Computed values

r2SCAN+rVV10 gives TiO(C<sub>4</sub>O<sub>4</sub>) (P4) a min. optical phonon freq. of 156 cm⁻¹, a highest Γ-point phonon frequency including LO–TO splitting of 1852 cm⁻¹, a total bandwidth of hyperbolic dispersion of 570 cm⁻¹ and a frequency of the softest polar mode of 200 cm⁻¹.

r2SCAN+rVV10 gives Be2C6N6Os (P-3m1) a min. optical phonon freq. of 73 cm⁻¹, a highest Γ-point phonon frequency including LO–TO splitting of 2262 cm⁻¹, a total bandwidth of hyperbolic dispersion of 168 cm⁻¹ and a frequency of the softest polar mode of 379 cm⁻¹.

r2SCAN predicts that lead metastannate (R3c) has a min. optical phonon freq. of 56 cm⁻¹ and a width of the negative-permittivity region between 30 and 330 cm⁻¹ of 128 cm⁻¹.

r2SCAN+rVV10 predicts that CsSnBr3 (P4/mbm) has a min. optical phonon freq. of 15 cm⁻¹, a highest Γ-point phonon frequency including LO–TO splitting of 162 cm⁻¹ and an in-phase vibration frequency of Cs and its periodic replicas of 41 cm⁻¹.

r2SCAN+rVV10 predicts that BiTeI (Pnma) has a min. optical phonon freq. of 19 cm⁻¹ and a highest Γ-point phonon frequency including LO–TO splitting of 153 cm⁻¹.

r2SCAN gives Mo<sub>3</sub>Al<sub>2</sub>Si<sub>4</sub> (C222) a min. optical phonon freq. of 139 cm⁻¹, a highest Γ-point phonon frequency without LO–TO splitting of 431 cm⁻¹ and an rms vibrational wavenumber of 291 cm⁻¹.

r2SCAN+rVV10 gives Li<sub>3</sub>InTe<sub>2</sub>I<sub>2</sub> (R-3m) a min. optical phonon freq. of 34 cm⁻¹ and a highest Γ-point phonon frequency including LO–TO splitting of 308 cm⁻¹.

r2SCAN+rVV10 gives NbMoO5Cl (Pm) a min. optical phonon freq. of 81 cm⁻¹, a highest Γ-point phonon frequency including LO–TO splitting of 1052 cm⁻¹, a total bandwidth of hyperbolic dispersion of 667 cm⁻¹ and a frequency of the softest polar mode of 192 cm⁻¹.

r2SCAN+rVV10 predicts that TeO2 (P21/c) has a min. optical phonon freq. of 62 cm⁻¹, a highest Γ-point phonon frequency including LO–TO splitting of 778 cm⁻¹ and a total bandwidth of hyperbolic dispersion of 469 cm⁻¹.

r2SCAN gives Cs<sub>2</sub>LiTlF<sub>6</sub> (C2/m) a min. optical phonon freq. of 38 cm⁻¹, a frequency of the softest polar mode of 66 cm⁻¹ and a width of the negative-permittivity region between 30 and 330 cm⁻¹ of 30 cm⁻¹.

r2SCAN+D4 gives HgNb<sub>2</sub>O<sub>6</sub> (C2/m) a min. optical phonon freq. of 66 cm⁻¹, a highest Γ-point phonon frequency including LO–TO splitting of 915 cm⁻¹, a total bandwidth of hyperbolic dispersion of 634 cm⁻¹ and a frequency of the softest polar mode of 66 cm⁻¹.

r2SCAN+rVV10 gives InBO<sub>2</sub> (P2<sub>1</sub>) a min. optical phonon freq. of 63 cm⁻¹, a highest Γ-point phonon frequency including LO–TO splitting of 1460 cm⁻¹ and a total bandwidth of hyperbolic dispersion of 407 cm⁻¹.